Compound & Symmetry & Case & Functional & Remark & Result \\
\hline
Ba2Au3 & R-3m & (10-11) surface, 12.2 Å film & PBEsol & - & work function φ 2.0 eV \\
NiAg₁₁Sn₄ & Pmm2 & substitutional In on the Sn site (site 1 of 4), 1 in 8 & r2SCAN+SOC & - & density of states within about 0.4 eV of the Fermi energy 0.317 states/eV per atom \\
CdZn₃STe₃ & Pmm2 & neutral S antisite on the Te site (next to 1 Cd and 3 Zn), 32-atom cell, from the pure elements & PBEsol & - & energy of formation -0.6 eV \\
Sr₂FeTaO₆ & - & (010) film, about 11 Å thick & PBEsol+DMFT & not the ground state & highest long-lived on-site d-electron moment in the paramagnetic (PM) phase 4.695 μB; highest instantaneous on-site magnetic moment of the d electrons 4.724 μB \\
MgPbSSe & P-6m2 & - & HSE06 & - & calculated maximum gap around the Fermi energy 1.173 eV; calculated HOMO-LUMO energy gap ΔE_HL 1.173 eV \\
KLiS (100) & P4/nmm & 8.5 Å film & r2SCAN+rVV10 & - & calculated smallest direct gap 2.909 eV \\
Cs₂PdS₂ & Immm & - & r2SCAN+SOC & - & V/N 29 Å³ per atom \\
Sr₂MnPt₃Si₄ & C222 & substitutional Cu on the Pt site (4-fold site), 1 in 9 & PBEsol & - & substitutional energy 1.6 eV \\
La2CrGa6 & Fm-3m & - & PET-OMat-S (machine-learned potential) & not the ground state & bulk elastic modulus 67 GPa \\
B2 VRu & Pm-3m & Cr substituting for V, 1 in 16 & PBEsol & - & density of states within about 0.4 eV of the Fermi energy 1.375 states/eV per atom; spin polarization near E_F 6.69 %; net spin magnetisation per cell 4.656 μB; max. atomic spin moment m_s 2.479 μB \\
LaFeAl₂O₆ & R3 & substitutional F on the O site (site 1 of 2), 4.17% F & HSE06 & not the ground state & calculated HOMO-LUMO energy gap ΔE_HL 1.802 eV; net spin magnetisation per cell 19 μB; max. atomic spin moment m_s 4.153 μB \\
Y3AsS2 & Immm & neutral S interstitial, 30-atom cell, from the pure elements & PET-MAD-S 1.6 (machine-learned potential) & - & energy of formation 1.1 eV \\
HfMoCN & P31m & - & r2SCAN & - & density of states within about 0.4 eV of the Fermi energy 0.413 states/eV per atom \\
La₅Au (110) & P4/mmm & 10.5 Å film & optPBE-vdW & - & work function φ 3.1 eV \\
Nb2V2CN3 & P3m1 & (11-20) surface, 5.8 Å film & r2SCAN+D3(BJ) & doubtful: it includes the strain energy of another functional's geometry & surface formation energy 3.1 J/m^2 \\
CaMgY2 & P4mm & - & optB86b-vdW & - & density of states within about 0.4 eV of the Fermi energy 1.346 states/eV per atom \\